First-principles data

r2SCAN-D4/SMD//B3LYP-D4 run on H2SO5-mediated Si–Si oxidation in water at the SiH2-Si edge unit of a Si(100) cluster model (ten-atom Si cage, dangling bonds saturated with hydrogen), 3 further explicit waters, etchant at 1 mol/L, its parts already together, one-step oxidation (remark: this method missed its lab check; another saddle is lower in this method) finished: activation free energy at 25 °C (largest rise from the reactants or any earlier minimum) = 97.9 kJ/mol, log10 of the pseudo-first-order Eyring rate constant per bond in s⁻¹ at 25 °C and 1 mol/L preassociated etchant = -4.4
HSE06 + transition-state theory with a kT/h prefactor run on Ge_2Si≡Ge• defect near the interface of SiO2 on unstrained Si0.25Ge0.75(001), 0.5 Å into the Si0.25Ge0.75 from interface 2, total charge +1, reaction: Ge-H → bare Ge + H in a nearby bond (remark: one path at one site in one model; more than one step, with one saddle converged; a carrier stays in the bands, so the reacting atoms have another charge; this method missed its lab check) finished: log10 of the zero-point-energy-corrected forward reaction frequency in Hz (s⁻¹) at 125 °C = -13.3, log10 of the zero-point-energy-corrected forward reaction frequency in Hz (s⁻¹) at 400 °C = -2.3, log10(k_rev/s⁻¹) with zero-point energy correction at 125 °C = 4.8, log10(k_rev/s⁻¹) with zero-point energy correction at 400 °C = 8.3
RPBE//rev-vdW-DF2 run on reaction HfCpCl3* + SiCl3* → HfCpCl2* + SiCl4* on Si-terminated HfSi(210) (axes b < c < a) finished: E_a relative to separately adsorbed reactants = 1.46 eV
HSE06 on r2SCAN geometries run on amorphous multicomponent oxide with In, Ga and Zn cations in a mole ratio of 1:4:1, O atom (bonded to 1 In and 2 Ga; 3.58 Å from the defect) at an O vacancy holding two H (charge +2; as one H on metal and a hydroxyl; the missing O was bonded to 1 In, 1 Ga and 2 Zn; nearest metals Zn at 1.9 Å, Zn at 2.0 Å, Ga at 2.2 Å, In at 2.4 Å and Ga at 3.5 Å) (remark: such values missed their lab check; a learned potential made the glass; the structure isn't a minimum in HSE06) finished: ¹⁷O QCC (C_Q) = 5.44 MHz
hybrid DFT (HSE06) run on m-O2Zr, palladium substituting for zirconium (Pd_Zr), charge +2, spin 1, about C1 symmetry, nucleus: O with 4 Zr at 2.16 to 2.33 Å, 3.99 Å from the atom with the most spin (remark: a lower, rearranged state exists) finished: ¹⁷O isotropic hyperfine coupling constant = -3.19 MHz, ¹⁷O anisotropic hfi parameter (A∥ − a)/2 = -2.49 MHz, C_Q(¹⁷O) = -0.82 MHz, asymmetry parameter η = 0.81, spin-up minus spin-down electron count in the atom's Voronoi cell = 0.025 electrons, s-orbital spin population in the atom's PAW sphere = 0.001 electrons
HISS run on Si, carbon interstitial defect (C_i), net spin 1 μB at charge +1 and 0 μB at charge 0 (remark: such values missed their lab check) finished: E_rel (q = +1, from the q = 0 geometry) = 0.14 eV, Huang–Rhys factor in charge state +1, starting from the geometry of charge state 0 = 3.7, ħω_eff, charge state q = +1, along the +1/0 configuration coordinate = 36 meV, E_rel (q = 0, from the q = +1 geometry) = 0.14 eV, Huang–Rhys factor in charge state 0, starting from the geometry of charge state +1 = 3.7, ħω_eff, charge state q = 0, along the +1/0 configuration coordinate = 39 meV
r2SCAN+rVV10 run on GaN(10-10) slab with a single H adsorbed on every top-layer N and a single NH2 on every top-layer Ga, band of the twist of NH2 bonded to Ga and Hf (mixed with the rock of NH2 bonded to Ga; one mode per cell) at the reacting site after the step N-H* + HfCl4 → N-HfCl3* + HCl, 1.0 nm² cell (remark: the product may have lower forms) finished: band position (harmonic approximation) = 913 cm^-1, harmonic wavenumber with deuterium substituted for hydrogen = 657 cm^-1
hybrid DFT (HSE06) run on Zn_Al near the a-Al2O3/a-InGa3Zn2O8 interface, 0.7 Å into the amorphous Al2O3 from interface 1, at a site bonded to 6 O (remark: one site in one model; the glass itself may hold the carrier; involves a charge at which the stack's own anions bond to each other; not converged with the cell's size; this method missed its lab check) finished: thermodynamic charge-state transition energy (+1/0) measured from the valence band top of amorphous InGa3Zn2O8 = 0.38 eV, energy from the +1/0 transition level up to the amorphous InGa3Zn2O8 CBM = 2.49 eV, thermodynamic charge-state transition energy (+1/0) measured from the valence band top of amorphous Al2O3 = 0.10 eV, energy from the +1/0 transition level up to the amorphous Al2O3 CBM = 5.34 eV
DFT (r2SCAN) run on cubic diamond (C), germanium–magnesium defect pair (Ge_C–Mg_C), in its lowest form at each charge finished: donor level (+/0) above E_v = 0.16 eV, dε(+1/0)/dP, referenced to the VBM = -2 meV/GPa, rate of change with pressure of E_C − E_T for the (+1/0) level = 7 meV/GPa
PBEsol ΔSCF on r2SCAN+rVV10 geometries run on clean (100) facet of the cubic polymorph of TaN (distorted structure), surface Ta atom (bonded to 5 N, and to O of the adsorbate; 0.4 Å below the adsorbate-free surface's top heavy atom; one of 2 alike) beside intact adsorbed O3, coverage 0.65 per nm² (remark: its lab check passed, but had no case like this; the thin slab distorts; the surface is metastable, as it has a lower form; the slab is probably too thin, so it may be 0.4 eV off; at best metastable, as a reacted form is lower) finished: Ta 4f7/2 CLS relative to the substrate component = -0.12 eV
rev-vdW-DF2 run on the reaction Al(C2H5)3* → Al(C2H5)2* + C2H5* on Al/Sc-terminated Al3Sc(111) precovered with 5.2 I per nm², 1.16 nm² cell (remark: this method missed its lab check on clean surfaces' barriers; the saddle has no imaginary mode on a rigid slab) finished: activation energy from the adsorbed reactant = 0.43 eV
HISS run on rutile O2Sn, molybdenum substituting for tin (Mo_Sn), net spin 1 μB at charge +1 and 2 μB at charge 0 (remark: such barriers missed their lab check, and real ones can be far lower) finished: classical activation energy for electron capture at charge +1, from the CC diagram = 0.01 eV, nonradiative electron capture barrier in the Marcus approximation, charge state +1 before capture = 0.01 eV, classical barrier to hole trapping by the defect in charge state 0, from configuration-coordinate curves = 1.09 eV, ΔE_b for h⁺ capture (Marcus), initial charge state 0 = 1.07 eV
PBEsol ΔSCF on HSE06+D3(BJ) geometries run on amorphous HfO2 on single-layer WSe2, Hf atom (bonded to 1 H at 1.89 Å and 5 O at 2.04 to 2.12 Å; bonded to the added H; 5.4 Å into the amorphous HfO2 from the interface) at interstitial H (charge -1; 6.6 Å into the amorphous HfO2 from the interface) in a stack (remark: atoms' shifts narrowly missed their lab check; one small model of the interface; includes a wider rearrangement of the stack; the frozen core made Hf's shifts 21% too large in test molecules) finished: E_B − ⟨E_B⟩ for Hf 4f (average taken inside the amorphous HfO2 without the defect) = -0.32 eV, initial-state Hf 4f CLS vs. the mean line of the defect-free a-HfO2 interior = -0.24 eV, Hf 4f binding energy shift arising from final-state effects, relative to the average line inside the amorphous HfO2 in the absence of the defect = -0.08 eV
hybrid DFT (HSE06) run on orthorhombic MgO2Zn (Pmc21, #26), bismuth substituting for zinc (Bi_Zn), an ordered alloy (remark: spin-orbit coupling matters here, and is left out; the host's gap may be too narrow) finished: triple donor level (3+/2+) above E_v = 0.35 eV, triple donor level (3+/2+) below E_c = 3.52 eV, double donor level (2+/+) above E_v = 0.75 eV, double donor level (2+/+) below E_c = 3.11 eV
r2SCAN on HSE06 geometries run on AsGa, arsenic–boron defect pair (As_Ga–B_Ga), charge +1, spin 1/2, about Cs symmetry, nucleus: As with 3 Ga at 2.46 to 2.47 Å and 1 As at 2.57 Å, 4.5 Å from the atom with the most spin finished: ⁷⁵As nuclear quadrupole coupling constant = 121 MHz, spin-up minus spin-down electron count in the atom's Voronoi cell = 0.210 electrons
DFT (r2SCAN) run on amorphous Ga-Zn mixed oxide with a molar Ga-to-Zn ratio of 2:1, O atom (neighbours Zn at 1.90 Å (which has 4 O), Zn at 1.92 Å (4 O), Zn at 2.02 Å (5 O), Zn at 2.16 Å (5 O); 3.2 Å from the defect) at interstitial H (charge -1; as H on metal; nearest metals Zn at 1.7 Å, Ga at 1.7 Å, Ga at 3.2 Å, Ga at 3.3 Å and Ga at 3.4 Å) (remark: such values missed their lab check; a learned potential made the glass; usually not the lowest form at this charge; includes a lasting rearrangement of the glass) finished: ¹⁷O QCC (C_Q) = 2.43 MHz, electric field gradient asymmetry parameter = 0.19
G0W0@ωB97X-D3(BJ)//ωB97X-D3(BJ) run on gaseous SiHCl, name: chlorosilylene finished: binding energy of occupied level 1, counted from the highest, with levels of like energy grouped = 9.6 eV, binding energy of occupied level 2, counted from the highest, with levels of like energy grouped = 12.5 eV, binding energy of occupied level 3, counted from the highest, with levels of like energy grouped = 13.6 eV, binding energy of occupied level 4, counted from the highest, with levels of like energy grouped = 17.2 eV
hybrid DFT (HSE06) run on sapphire (Al2O3), carbon–silicon defect pair (C_Al–Si_Al), charge -1, spin 1/2, about C1 symmetry, nucleus: C with 2 O at 1.41 to 1.43 Å and 1 Si at 1.79 Å, part of the defect and with the most spin finished: ¹³C Fermi contact term a = 449 MHz, axial component b of the carbon-13 hyperfine tensor (A∥ = a + 2b) = 77.1 MHz, spin-up minus spin-down electron count in the atom's Voronoi cell = 0.708 electrons, s-orbital spin population in the atom's PAW sphere = 0.072 electrons, p-orbital spin population in the atom's PAW sphere = 0.404 electrons
hybrid DFT (HSE06) run on a regular Si-Si bond with added N near the interface of SiO2 on Si(001) (model 2), 1.9 Å into the Si from interface 1 (remark: one site in one model; its rebonding leaves an atom further out short of a bond; this method missed its lab check) finished: Fermi energy relative to the Si VBM at which charge states 0 and -1 are equally stable = 1.09 eV
r2SCAN+rVV10 run on polar orthorhombic (Pca21) Hf0.5Zr0.5O2 with Zn on 3.12% of the cation sites and compensating vacancies on 1.56% of the O sites, clamped to the polar phase's (001) plane at 0% biaxial strain, in its own lowest orientation, one quasi-random Zr16Hf15ZnO63 cell (remark: not checked against measurements) finished: total energy difference with respect to the Pca2_1 ferroelectric film = 0.0 meV per formula unit
DFT (r2SCAN) run on monoclinic HfO2 (P21/c), La on Hf's site next to interstitial Cu, charge +2 finished: O QTAIM charge (single atom, 3.1 Å from the defect centre, lower-valued of 2 site types there) = -1.36 e, O QTAIM charge (single atom, 3.1 Å from the defect centre, higher-valued of 2 site types there) = -1.16 e, Bader charge on a single O atom at 3.3 Å from the defect centre = -1.29 e, Bader charge on a single O atom at 3.4 Å from the defect centre = -1.36 e, Bader charge on a single O atom at 3.5 Å from the defect centre = -1.34 e, Bader charge on a single O atom at 3.6 Å from the defect centre = -1.18 e
rev-vdW-DF2 run on reaction CH3CH2I* → CH3CHI* + H* on Ru(0001) precovered with 0.6 p-cymene per nm², 1.59 nm² cell, cymene: p-cymene (remark: this method missed its lab check on clean surfaces' barriers; only an estimate, as no saddle converged; the clean surface's cell may differ in width; the clean surface's value is doubtful; further bonds break past the saddle; the top lies below the separated reactants or products) finished: TS energy shift, covered minus clean surface, gas-referenced = 0.36 eV
RPBE on r2SCAN geometries run on Hf_W substitutional defect in amorphous W4N, mean over sites (remark: not checked against measurements; a learned potential made the glass; some hops don't start from their lowest state; sites were chosen for an easy hop of the host's atom) finished: vacancy exchange barrier with a neighboring W vacancy = 0.17 eV
r2SCAN+rVV10 run on Sb/Rh(100) (single adatom) (remark: not checked against measurements; the program warned about an electronic state) finished: atomic adsorption energy with respect to the isolated atom (negative means binding) = -5.532 eV